Calculated properties

compound & space group & functional & result \\
\hline
triclinic C$_{15}$H$_{12}$F$_{3}$N$_{3}$ & P$\bar{1}$, #2 & r²SCAN+rVV10 & formation energy -0.21 eV per atom \\
SrCoZn2Ga & P4/mmm & r2SCAN & wavelength (dip in reflectance) 480 nm; reflectance (dip in reflectance) 48 % \\